Task: estimate the r²SCAN+rVV10 result for the reaction Hf(NEtMe)4 → C12H31HfN4* + H* (by C-H scission; Hf(NEtMe)4 = tetrakis(ethylmethylamido)hafnium) at a full inhibitor layer of trimethoxy(propyl)silane (bound by Si(nPr)(OMe)3 → SiC5H13O2* + CH2O* + ½ H2; 2.0 per nm²) on pristine W(110) (supercell area of 1.48 nm²) (remark: not checked against measurements; an unconfirmed saddle; the inhibitors move aside, over an unknown barrier).
Answer: apparent activation energy relative to the separated reactants 0.63 eV, activation energy from the adsorbed state 1.63 eV and increase in TS energy caused by the inhibitor, relative to the uninhibited surface, each at its best site 4.04 eV